β-silver metavanadate in Cm | r²SCAN+rVV10 | ρ_calc: 5.62 g/cc | energy relative to competing phases: -14 meV/atom | cohesion energy: 5.21 eV per atom; vs observed: AgVO3 (orthorhombic): density 5200 kg/m³
Al2(C8H22N2)(PO4)2F2 in P-1 | r²SCAN+D4 | ρ_calc: 1.67 g/cc | energy relative to competing phases: 63 meV/atom
ZrSiSe in P4/nmm | r²SCAN+rVV10 | ρ_calc: 5.94 g/cc | energy relative to competing phases: -110 meV/atom | cohesion energy: 5.74 eV per atom | DOS at E_F: 0.10 per eV per atom; vs observed: density 5.98 g/cm³ (tetragonal, X-ray density)
CuPtO2 in Pmmm | DFT-r2SCAN | ρ_calc: 10.15 g/cc | energy relative to competing phases: 62 meV/atom | cohesion energy: 4.42 eV per atom | DOS at E_F: 0.34 per eV per atom